Relaxed structures from a DFT study of these cases:
- In on Si's site with added H near the interface of pseudomorphic Si0.75Ge0.25 on Si(001)
- In on Si's site near the interface of pseudomorphic Si0.75Ge0.25 on Si(001)

They can include metastable forms and reference structures, such as a clean host or a free molecule. Learned potentials proposed many of the starting structures, and made any amorphous part.

A periodic cell (Ge30InSi209, charge -1), relaxed in r2SCAN:
240
Lattice="12.174 0 0 0 12.174 0 0 0 32.9198" pbc="T T T"
Si 7.912 0.602 0.686
Si 11.563 1.855 0.692
Si 3.037 3.033 0.71
Si 6.679 4.288 0.691
Ge 10.344 5.478 0.712
Si 1.829 6.683 0.707
Si 5.47 7.925 0.707
Ge 9.121 9.135 0.714
Ge 0.628 10.309 0.691
Si 4.27 11.564 0.713
Ge 0.012 0.026 2.085
Si 3.662 1.215 2.075
Ge 7.31 2.446 2.083
Si 10.97 3.637 2.1
Si 2.408 4.851 2.062
Si 6.105 6.109 2.058
Si 9.749 7.31 2.119
Si 1.228 8.477 2.103
Si 4.856 9.737 2.087
Si 8.469 10.98 2.083
Ge 4.249 5.495 3.441
Si 7.911 6.711 3.439
Si 1.867 0.607 3.459
Si 5.469 1.798 3.459
Si 9.165 3.037 3.47
Si 0.604 4.274 3.457
Si 11.58 7.895 3.473
Si 3.037 9.128 3.46
Si 6.671 10.351 3.459
Ge 10.302 11.57 3.488
Si 6.088 0.002 4.833
Si 3.612 7.317 4.842
Si 7.294 8.517 4.793
Si 10.963 9.712 4.819
Si 2.46 10.965 4.812
Si 9.726 1.252 4.879
Ge 1.22 2.431 4.858
Ge 4.872 3.625 4.877
Ge 8.534 4.88 4.854
Si 0.005 6.077 4.854
Si 7.893 0.652 6.204
Si 1.821 6.681 6.224
Ge 5.479 7.883 6.207
Ge 9.134 9.08 6.204
Ge 0.607 10.371 6.207
Si 4.255 11.6 6.183
Si 11.548 1.82 6.254
Si 3.031 3.047 6.282
Si 6.71 4.252 6.262
Si 10.385 5.465 6.25
Si -0.001 0.026 7.639
Si 3.649 1.204 7.596
Si 7.307 2.436 7.615
Si 10.979 3.641 7.618
Si 2.435 4.878 7.627
Si 6.081 6.052 7.625
Si 9.718 7.246 7.623
Si 1.189 8.505 7.564
Ge 4.879 9.786 7.598
Ge 8.546 10.995 7.592
Si 5.462 1.831 8.95
Si 1.832 0.633 8.986
Si 9.155 3.018 8.967
Si 0.617 4.268 9.002
Si 4.266 5.448 8.994
Si 7.902 6.643 8.98
Ge 11.555 7.909 9.004
Ge 2.978 9.152 8.973
Si 6.726 10.373 8.973
Si 10.377 11.568 9.021
Si 4.865 3.611 10.348
Si 8.506 4.81 10.323
Ge 7.318 8.533 10.343
Ge 6.117 0.026 10.372
Si 9.732 1.204 10.365
Si 1.255 2.456 10.364
Si 0.026 6.073 10.396
Ge 3.645 7.299 10.379
Si 10.952 9.753 10.414
Si 2.38 10.992 10.369
Ge 11.588 1.793 11.745
Si 6.726 4.127 11.653
Ge 10.312 5.497 11.739
Si 5.471 7.979 11.71
Si 7.963 0.585 11.792
Si 3.043 3.079 11.762
Si 1.819 6.68 11.793
Si 9.142 9.128 11.781
Si 0.613 10.344 11.767
Ge 4.211 11.617 11.766
Si 3.598 1.269 13.148
Si 7.32 2.407 13.107
Si 1.273 8.537 13.125
Ge 10.923 3.642 13.179
Si 2.403 4.864 13.169
In 6.1 6.04 13.168
Si 9.74 7.331 13.165
Ge 4.884 9.752 13.16
Si 8.544 10.937 13.153
Si 0.011 12.133 13.163
Si 1.826 0.576 14.52
Ge 5.468 1.837 14.525
Si 9.062 3.069 14.537
Si 0.606 4.246 14.518
Ge 11.597 7.956 14.505
Si 3.05 9.107 14.549
Si 6.739 10.35 14.55
Si 10.357 11.551 14.52
Si 4.138 5.436 14.627
Si 8.028 6.739 14.628
Ge 9.713 1.222 15.907
Ge 1.225 2.418 15.922
Si 8.543 4.886 15.943
Ge 0.019 6.072 15.934
Si 3.628 7.294 15.94
Si 7.343 8.541 15.937
Si 10.953 9.768 15.928
Si 2.437 10.938 15.899
Si 6.085 12.152 15.915
Si 4.84 3.66 15.956
Si 7.877 0.598 17.304
Si 11.553 1.826 17.316
Si 3.065 3.022 17.331
Si 6.692 4.277 17.276
Si 10.346 5.45 17.324
Si 1.843 6.716 17.336
Si 5.487 7.912 17.263
Si 9.139 9.158 17.307
Si 0.611 10.358 17.28
Si 4.256 11.551 17.272
Si 7.295 2.446 18.642
Si 6.087 6.096 18.645
Si 9.74 7.308 18.649
Si 4.869 9.729 18.637
Si 3.652 1.189 18.666
Si 10.967 3.645 18.685
Si 2.443 4.866 18.666
Si 1.203 8.537 18.667
Si 8.523 10.967 18.673
Si -0.001 12.171 18.658
Si 1.824 0.598 20.024
Si 5.48 1.823 20.014
Si 9.122 3.041 20.017
Si 0.621 4.258 20.031
Si 4.269 5.48 20.017
Si 7.911 6.702 20.009
Si 11.555 7.919 20.021
Si 3.044 9.134 20.012
Si 6.688 10.345 20.012
Si 10.348 11.573 20.026
Si 9.739 1.223 21.383
Si 1.225 2.43 21.383
Si 4.872 3.651 21.374
Si 8.518 4.873 21.37
Si 0 6.091 21.377
Si 3.651 7.306 21.373
Si 7.299 8.522 21.375
Si 10.948 9.742 21.383
Si 2.434 10.951 21.383
Si 6.088 12.173 21.374
Si 7.913 0.605 22.738
Si 11.566 1.83 22.739
Si 3.048 3.044 22.738
Si 6.697 4.261 22.734
Si 10.346 5.479 22.732
Si 1.826 6.7 22.735
Si 5.475 7.914 22.735
Si 9.122 9.133 22.74
Si 0.605 10.345 22.739
Si 4.261 11.569 22.736
Si 12.172 0.002 24.096
Si 3.654 1.219 24.098
Si 7.305 2.434 24.094
Si 10.956 3.657 24.097
Si 2.434 4.872 24.094
Si 6.085 6.087 24.093
Si 9.736 7.304 24.094
Si 1.215 8.522 24.099
Si 4.869 9.741 24.094
Si 8.519 10.957 24.102
Si 1.825 0.613 25.455
Si 5.479 1.827 25.455
Si 9.13 3.043 25.454
Si 0.608 4.266 25.455
Si 4.26 5.48 25.453
Si 7.912 6.694 25.454
Si 11.561 7.913 25.456
Si 3.042 9.135 25.453
Si 6.692 10.348 25.458
Si 10.347 11.567 25.458
Si 6.084 0.001 26.816
Si 9.738 1.22 26.819
Si 1.216 2.44 26.815
Si 4.868 3.653 26.812
Si 8.518 4.867 26.814
Si 12.171 6.089 26.817
Si 3.651 7.307 26.81
Si 7.305 8.521 26.813
Si 10.956 9.74 26.816
Si 2.434 10.961 26.813
Si 7.909 0.609 28.175
Si 11.566 1.831 28.177
Si 3.044 3.047 28.173
Si 6.691 4.259 28.175
Si 10.343 5.475 28.174
Si 1.827 6.701 28.172
Si 5.478 7.911 28.168
Si 9.129 9.133 28.174
Si 0.61 10.351 28.172
Si 4.257 11.569 28.176
Si 0.004 0.003 29.532
Si 3.65 1.223 29.536
Si 7.297 2.433 29.537
Si 10.954 3.654 29.541
Si 2.436 4.875 29.531
Si 6.078 6.085 29.531
Si 9.733 7.302 29.529
Si 1.221 8.527 29.532
Si 4.872 9.736 29.526
Si 8.52 10.96 29.535
Si 1.827 0.611 30.896
Si 5.472 1.829 30.903
Si 9.123 3.041 30.895
Si 0.614 4.266 30.892
Si 4.255 5.481 30.9
Si 7.902 6.697 30.886
Si 11.563 7.91 30.879
Si 3.053 9.127 30.891
Si 6.691 10.35 30.89
Si 10.351 11.574 30.888
Si 8.494 4.868 32.24
Si 0.018 6.099 32.245
Si 7.275 8.516 32.244
Si 10.953 9.736 32.222
Si 2.472 10.961 32.242
Si 9.741 1.219 32.26
Si 1.219 2.439 32.255
Si 4.856 3.655 32.265
Si 3.65 7.305 32.268
Si 6.085 12.172 32.258

A periodic cell (Ge30InSi209, net moment 1 μB), relaxed in r2SCAN:
240
Lattice="12.174 0 0 0 12.174 0 0 0 32.9198" pbc="T T T"
Si 7.912 0.598 0.683
Si 11.563 1.851 0.689
Si 3.038 3.029 0.708
Si 6.679 4.284 0.689
Ge 10.343 5.474 0.71
Si 1.829 6.679 0.704
Si 5.469 7.922 0.705
Ge 9.12 9.132 0.71
Ge 0.628 10.306 0.686
Si 4.27 11.561 0.71
Ge 0.012 0.022 2.08
Si 3.662 1.211 2.073
Ge 7.31 2.441 2.08
Si 10.969 3.632 2.098
Si 2.408 4.847 2.058
Si 6.105 6.105 2.054
Si 9.749 7.306 2.115
Si 1.227 8.475 2.099
Si 4.856 9.734 2.083
Si 8.469 10.976 2.079
Ge 4.249 5.492 3.436
Si 7.911 6.707 3.434
Si 1.867 0.603 3.454
Si 5.469 1.795 3.455
Si 9.165 3.031 3.467
Si 0.604 4.27 3.452
Si 11.579 7.891 3.467
Si 3.036 9.126 3.455
Si 6.67 10.348 3.454
Ge 10.302 11.568 3.482
Ge 8.534 4.875 4.849
Si 0.004 6.074 4.846
Si 3.61 7.314 4.836
Si 7.294 8.514 4.787
Si 10.964 9.71 4.813
Si 2.459 10.961 4.809
Si 6.088 12.172 4.83
Si 9.727 1.245 4.879
Ge 1.219 2.426 4.852
Ge 4.871 3.621 4.872
Si 7.892 0.646 6.202
Si 11.549 1.816 6.249
Si 10.386 5.462 6.242
Si 1.818 6.678 6.216
Ge 5.478 7.88 6.197
Ge 9.134 9.078 6.195
Ge 0.604 10.37 6.203
Si 4.255 11.598 6.178
Si 3.031 3.043 6.274
Si 6.709 4.249 6.255
Si -0.001 0.023 7.638
Si 3.648 1.201 7.595
Si 7.308 2.433 7.612
Si 10.982 3.639 7.612
Si 2.43 4.873 7.618
Si 6.081 6.049 7.617
Si 9.722 7.245 7.612
Si 1.185 8.5 7.558
Ge 4.879 9.78 7.593
Ge 8.547 10.987 7.593
Si 5.463 1.83 8.945
Si 1.832 0.63 8.983
Si 9.159 3.015 8.958
Si 0.617 4.265 8.998
Si 4.262 5.444 8.978
Si 7.905 6.644 8.965
Ge 11.55 7.909 9
Ge 2.973 9.156 8.96
Si 6.72 10.371 8.971
Si 10.376 11.569 9.019
Si 4.86 3.612 10.345
Si 8.518 4.815 10.312
Ge 7.327 8.523 10.347
Ge 6.118 0.024 10.377
Si 9.734 1.208 10.365
Si 1.255 2.453 10.363
Si 0.023 6.072 10.39
Ge 3.631 7.289 10.368
Si 10.951 9.754 10.413
Si 2.377 10.985 10.372
Si 6.728 4.144 11.627
Ge 11.588 1.796 11.745
Ge 10.313 5.504 11.739
Si 5.452 7.986 11.68
Si 7.959 0.605 11.789
Si 3.045 3.069 11.76
Si 1.81 6.678 11.792
Si 9.14 9.14 11.784
Si 0.608 10.343 11.769
Ge 4.213 11.602 11.761
Si 7.316 2.432 13.117
Si 1.268 8.535 13.128
Si 3.601 1.257 13.155
Ge 10.926 3.647 13.18
Si 2.402 4.859 13.167
In 6.104 6.043 13.186
Si 9.742 7.339 13.168
Ge 4.887 9.734 13.183
Si 8.541 10.953 13.158
Si 0.01 12.136 13.166
Si 1.824 0.577 14.524
Ge 5.467 1.843 14.527
Si 9.067 3.078 14.541
Si 0.605 4.25 14.523
Ge 11.595 7.959 14.512
Si 10.356 11.557 14.524
Si 4.123 5.452 14.628
Si 8.033 6.746 14.633
Si 3.039 9.109 14.558
Si 6.743 10.354 14.555
Ge 9.715 1.227 15.913
Ge 1.226 2.423 15.927
Ge 0.019 6.075 15.941
Si 7.342 8.546 15.948
Si 10.951 9.773 15.933
Si 2.434 10.944 15.908
Si 6.085 12.158 15.921
Si 4.847 3.671 15.956
Si 8.548 4.889 15.953
Si 3.621 7.301 15.955
Si 7.878 0.602 17.308
Si 11.555 1.832 17.321
Si 3.066 3.034 17.33
Si 6.695 4.284 17.281
Si 10.348 5.456 17.333
Si 1.838 6.719 17.347
Si 5.486 7.917 17.27
Si 9.141 9.16 17.314
Si 0.609 10.362 17.286
Si 4.255 11.556 17.276
Si 7.297 2.45 18.647
Si 4.868 9.734 18.643
Si -0.001 0.002 18.663
Si 3.656 1.198 18.666
Si 10.969 3.649 18.691
Si 2.444 4.87 18.674
Si 6.088 6.1 18.652
Si 9.741 7.312 18.658
Si 1.201 8.543 18.675
Si 8.523 10.971 18.678
Si 1.826 0.605 20.024
Si 5.481 1.827 20.017
Si 9.124 3.044 20.021
Si 0.621 4.261 20.037
Si 4.27 5.484 20.023
Si 7.913 6.705 20.015
Si 11.556 7.922 20.029
Si 3.044 9.137 20.016
Si 6.689 10.348 20.016
Si 10.349 11.576 20.03
Si 6.089 0.002 21.377
Si 9.739 1.225 21.386
Si 1.226 2.433 21.387
Si 4.874 3.654 21.379
Si 8.52 4.875 21.375
Si 0.002 6.093 21.383
Si 3.651 7.309 21.377
Si 7.3 8.525 21.379
Si 10.948 9.745 21.388
Si 2.435 10.956 21.384
Si 7.914 0.607 22.74
Si 11.568 1.831 22.742
Si 3.05 3.046 22.742
Si 6.698 4.262 22.738
Si 10.347 5.481 22.736
Si 1.828 6.701 22.739
Si 5.476 7.916 22.738
Si 9.123 9.134 22.743
Si 0.607 10.349 22.741
Si 4.262 11.571 22.738
Si -0.001 0.003 24.099
Si 3.655 1.22 24.1
Si 7.306 2.435 24.096
Si 10.957 3.657 24.099
Si 2.435 4.873 24.097
Si 6.086 6.088 24.096
Si 9.737 7.305 24.096
Si 1.216 8.524 24.1
Si 4.869 9.742 24.096
Si 8.519 10.959 24.104
Si 1.826 0.613 25.456
Si 5.481 1.826 25.457
Si 9.131 3.042 25.456
Si 0.61 4.266 25.457
Si 4.261 5.479 25.455
Si 7.913 6.694 25.455
Si 11.563 7.913 25.457
Si 3.043 9.135 25.455
Si 6.693 10.348 25.459
Si 10.348 11.567 25.459
Si 6.084 0 26.817
Si 9.739 1.219 26.819
Si 1.217 2.439 26.816
Si 4.869 3.652 26.813
Si 8.519 4.866 26.815
Si 12.172 6.088 26.818
Si 3.651 7.306 26.811
Si 7.305 8.52 26.814
Si 10.956 9.739 26.816
Si 2.435 10.961 26.814
Si 7.91 0.608 28.175
Si 11.567 1.829 28.177
Si 3.045 3.046 28.173
Si 6.692 4.257 28.175
Si 10.344 5.473 28.173
Si 1.827 6.699 28.172
Si 5.478 7.91 28.168
Si 9.13 9.131 28.174
Si 0.611 10.349 28.172
Si 4.258 11.567 28.176
Si 0.004 0.001 29.531
Si 3.651 1.221 29.536
Si 7.298 2.431 29.536
Si 10.955 3.652 29.54
Si 2.436 4.873 29.53
Si 6.078 6.083 29.53
Si 9.733 7.299 29.528
Si 1.221 8.524 29.532
Si 4.872 9.734 29.525
Si 8.52 10.957 29.534
Si 1.827 0.608 30.895
Si 5.473 1.826 30.902
Si 9.123 3.038 30.894
Si 0.615 4.263 30.891
Si 4.256 5.478 30.899
Si 7.902 6.694 30.885
Si 11.563 7.906 30.878
Si 3.053 9.124 30.89
Si 6.691 10.347 30.889
Si 10.351 11.571 30.887
Si 8.494 4.864 32.238
Si 0.018 6.095 32.243
Si 7.274 8.512 32.242
Si 10.952 9.733 32.22
Si 2.472 10.958 32.239
Si 9.741 1.216 32.258
Si 1.219 2.436 32.254
Si 4.857 3.652 32.263
Si 3.649 7.302 32.266
Si 6.085 12.169 32.255

A periodic cell (Ge30InSi209, charge +1), relaxed in r2SCAN:
240
Lattice="12.174 0 0 0 12.174 0 0 0 32.9198" pbc="T T T"
Si 7.91 0.606 0.68
Si 11.561 1.86 0.686
Si 3.038 3.038 0.706
Si 6.678 4.293 0.687
Ge 10.341 5.482 0.707
Si 1.827 6.689 0.703
Si 5.467 7.93 0.703
Ge 9.117 9.14 0.707
Ge 0.626 10.314 0.684
Si 4.269 11.569 0.708
Ge 0.009 0.032 2.077
Si 3.66 1.221 2.07
Ge 7.308 2.451 2.076
Si 10.967 3.643 2.095
Si 2.405 4.857 2.055
Si 6.102 6.116 2.052
Si 9.745 7.316 2.111
Si 1.224 8.486 2.098
Si 4.852 9.744 2.081
Si 8.465 10.986 2.076
Si 1.866 0.613 3.45
Si 0.604 4.28 3.449
Ge 4.248 5.502 3.433
Si 7.909 6.717 3.432
Si 5.47 1.805 3.451
Si 9.164 3.041 3.462
Si 11.576 7.901 3.463
Si 3.034 9.138 3.454
Si 6.667 10.358 3.451
Ge 10.299 11.578 3.476
Si 6.086 0.011 4.828
Ge 1.216 2.437 4.849
Ge 8.532 4.887 4.845
Si 0.002 6.085 4.842
Si 3.605 7.326 4.833
Si 7.291 8.527 4.785
Si 10.96 9.722 4.808
Si 2.456 10.977 4.809
Si 9.726 1.258 4.874
Ge 4.869 3.634 4.868
Si 7.893 0.656 6.197
Si 11.55 1.824 6.245
Si 10.387 5.47 6.237
Si 1.817 6.688 6.212
Ge 5.475 7.889 6.192
Ge 9.134 9.088 6.19
Ge 0.6 10.38 6.195
Si 4.256 11.613 6.177
Si 3.032 3.053 6.27
Si 6.71 4.259 6.251
Si 12.172 0.033 7.636
Si 3.65 1.219 7.599
Si 7.309 2.447 7.612
Si 10.983 3.651 7.609
Si 2.429 4.884 7.614
Si 6.078 6.062 7.614
Si 9.72 7.256 7.607
Si 1.179 8.514 7.551
Ge 4.874 9.794 7.589
Ge 8.545 11.001 7.589
Si 5.472 1.842 8.949
Si 1.833 0.635 8.98
Si 9.165 3.019 8.954
Si 0.621 4.27 8.994
Si 4.263 5.453 8.974
Si 7.906 6.652 8.96
Ge 11.551 7.914 8.995
Ge 2.968 9.164 8.952
Si 6.72 10.379 8.962
Si 10.377 11.573 9.016
Si 8.523 4.827 10.308
Ge 7.321 8.536 10.342
Ge 6.115 0.032 10.378
Si 9.735 1.216 10.367
Si 1.258 2.46 10.363
Si 4.862 3.634 10.356
Si 0.027 6.079 10.386
Ge 3.623 7.305 10.36
Si 10.947 9.759 10.413
Si 2.374 10.993 10.371
Si 6.749 4.14 11.629
Ge 11.595 1.797 11.745
Ge 10.324 5.503 11.737
Si 5.455 7.972 11.674
Si 7.961 0.605 11.786
Si 3.05 3.067 11.763
Si 1.816 6.678 11.791
Si 9.137 9.141 11.781
Si 0.608 10.343 11.767
Ge 4.215 11.594 11.76
Si 7.319 2.436 13.126
Si 1.264 8.535 13.128
Si 3.604 1.256 13.159
Ge 10.931 3.65 13.183
Si 2.408 4.862 13.169
In 6.098 6.055 13.186
Si 9.738 7.339 13.165
Ge 4.883 9.729 13.182
Si 8.54 10.955 13.16
Si 0.011 12.137 13.169
Si 1.828 0.571 14.524
Ge 5.47 1.836 14.529
Si 9.079 3.069 14.546
Si 0.615 4.246 14.526
Ge 11.597 7.951 14.515
Si 10.359 11.55 14.524
Si 4.135 5.443 14.636
Si 8.047 6.723 14.64
Si 3.04 9.1 14.558
Si 6.743 10.344 14.552
Ge 9.72 1.219 15.919
Ge 1.23 2.419 15.931
Ge 0.018 6.07 15.946
Si 7.332 8.533 15.942
Si 10.948 9.766 15.935
Si 2.434 10.938 15.909
Si 6.085 12.15 15.923
Si 4.849 3.663 15.964
Si 8.555 4.878 15.965
Si 3.618 7.296 15.959
Si 7.881 0.592 17.308
Si 11.56 1.823 17.324
Si 3.071 3.024 17.337
Si 6.699 4.273 17.288
Si 10.356 5.446 17.343
Si 5.486 7.906 17.274
Si 9.141 9.143 17.311
Si 0.611 10.352 17.287
Si 4.257 11.546 17.278
Si 1.841 6.71 17.352
Si 4.867 9.727 18.646
Si 3.657 1.188 18.671
Si 7.3 2.44 18.652
Si 10.973 3.639 18.697
Si 2.445 4.862 18.679
Si 6.089 6.092 18.655
Si 9.74 7.303 18.662
Si 1.199 8.535 18.677
Si 8.519 10.959 18.675
Si 0.001 12.167 18.665
Si 1.828 0.595 20.027
Si 5.483 1.819 20.02
Si 9.126 3.035 20.024
Si 0.625 4.253 20.042
Si 4.273 5.476 20.026
Si 7.914 6.696 20.019
Si 11.559 7.914 20.033
Si 3.046 9.129 20.018
Si 6.69 10.338 20.018
Si 10.35 11.564 20.027
Si 9.739 1.215 21.386
Si 1.228 2.425 21.39
Si 4.875 3.647 21.381
Si 8.521 4.868 21.377
Si 0.002 6.086 21.385
Si 3.651 7.303 21.379
Si 7.299 8.518 21.381
Si 10.947 9.738 21.389
Si 2.435 10.948 21.386
Si 6.09 12.168 21.378
Si 7.915 0.601 22.741
Si 11.569 1.824 22.741
Si 3.052 3.04 22.743
Si 6.7 4.257 22.739
Si 10.348 5.475 22.738
Si 1.829 6.695 22.741
Si 5.478 7.91 22.74
Si 9.124 9.128 22.745
Si 0.608 10.343 22.742
Si 4.264 11.564 22.739
Si 3.655 1.215 24.1
Si 7.306 2.43 24.096
Si 10.957 3.651 24.098
Si 2.436 4.868 24.097
Si 6.086 6.083 24.096
Si 9.737 7.3 24.097
Si 1.215 8.519 24.101
Si 4.869 9.738 24.097
Si 8.519 10.954 24.104
Si 12.173 12.172 24.099
Si 1.826 0.611 25.456
Si 5.481 1.824 25.457
Si 9.132 3.04 25.456
Si 0.61 4.263 25.456
Si 4.262 5.477 25.455
Si 7.913 6.692 25.456
Si 11.563 7.911 25.458
Si 3.044 9.133 25.455
Si 6.693 10.346 25.46
Si 10.348 11.565 25.46
Si 6.083 -0.001 26.817
Si 9.738 1.218 26.819
Si 1.216 2.438 26.815
Si 4.868 3.651 26.812
Si 8.518 4.865 26.815
Si 12.171 6.087 26.817
Si 3.65 7.305 26.81
Si 7.304 8.519 26.814
Si 10.955 9.739 26.816
Si 2.433 10.96 26.813
Si 7.909 0.609 28.175
Si 11.566 1.831 28.177
Si 3.045 3.048 28.172
Si 6.692 4.259 28.174
Si 10.344 5.475 28.173
Si 1.827 6.7 28.171
Si 5.478 7.911 28.168
Si 9.129 9.133 28.174
Si 0.61 10.351 28.172
Si 4.257 11.569 28.176
Si 0.002 0.004 29.53
Si 3.649 1.224 29.535
Si 7.296 2.433 29.535
Si 10.953 3.655 29.54
Si 2.434 4.876 29.529
Si 6.076 6.086 29.529
Si 9.731 7.302 29.527
Si 1.219 8.527 29.53
Si 4.87 9.737 29.524
Si 8.518 10.96 29.533
Si 1.826 0.614 30.894
Si 5.472 1.832 30.901
Si 9.122 3.043 30.893
Si 0.614 4.269 30.891
Si 4.255 5.484 30.898
Si 7.901 6.7 30.884
Si 11.562 7.912 30.877
Si 3.052 9.129 30.889
Si 6.69 10.353 30.887
Si 10.349 11.577 30.885
Si 8.491 4.871 32.236
Si 0.015 6.102 32.242
Si 7.271 8.519 32.24
Si 10.949 9.74 32.218
Si 2.47 10.965 32.238
Si 6.082 0.002 32.253
Si 9.738 1.223 32.256
Si 1.217 2.443 32.252
Si 4.854 3.659 32.261
Si 3.647 7.309 32.264
